{"formula": "methylated a-SiO2 (SiOCH model) with 2.8 Si-CH3 and 1.4 OH per nm²", "case": "reaction O-H* + SiH3(NSi2H6) → O-SiH3* + disilazane, surface cell area 1.45 nm²", "xc": "r2SCAN+rVV10", "remark": "this method missed its lab check on barriers; one patch of a glass that a learned potential made; the slab may have a lower form", "activation barrier relative to the adsorbed state [eV]": 0.98, "ΔETS (vs. separated reactants) [eV]": 0.45}
{"formula": "dimerized Si(100)-(2×1) with one terminal Si-Cl bond per dimer atom", "case": "etch step (*Si)2(*SiCl)SiCl + H2O(g) + H2O(g) → (*Si)2(*SiCl)Si(OH) + HCl(g) + H2O(g) (H2O replacing Cl, with a second H2O as the proton's relay), cell area 1.18 nm²", "xc": "RPBE//r2SCAN+rVV10", "remark": "r2SCAN+rVV10 missed its lab check on barriers", "Ea (from the adsorbed state) [eV]": 0.22, "transition state energy ETS referenced to the free reactants [eV]": 0.87, "reverse barrier height measured from the adsorbed product state [eV]": 0.98, "overall energy barrier (largest increase from any state to a subsequent one, including desorption) [eV]": 0.87}
{"formula": "otherwise hydrogen-terminated Si(001) 2x1 surface", "case": "reaction SiCl3* + H* → SiCl2* + HCl(g) (elimination from an adsorbed fragment; the group's Cl leaves with the other site's H, and its Si atom bonds to that site) at the two atoms of one dimer (Ge-SiCl3 and Ge-H), 2.36 nm² supercell", "xc": "r2SCAN+rVV10", "remark": "not checked against measurements", "activation barrier [eV]": 2.89, "activation energy of the reverse reaction starting from the adsorbed products [eV]": 0.99}
{"formula": "β-Si3N4(0001) with 6.0 OH and 6.0 NH per nm²", "case": "reaction O-H* + Ru(PhEt)(Et-chd) → O-Ru(Et-chd)(PhEt·H)* (Ru(PhEt)(Et-chd) = (1-ethyl-1,4-cyclohexadiene)(ethylbenzene)ruthenium), 1.50 nm² cell", "xc": "rev-vdW-DF2//r2SCAN+rVV10", "remark": "r2SCAN+rVV10 missed its lab check on barriers; a lower path may exist; the slab has a lower form", "activation barrier relative to the adsorbed state [eV]": 1.28, "ΔETS (vs. separated reactants) [eV]": 0.52}